DD-RSH-CAM gives interstitial Mn in diamond-cubic Ge in Fd-3m a shortest Mn–Ge bond length, q = +2 of 2.57 Å and a shortest Mn–Ge bond length, q = +1 of 2.56 Å.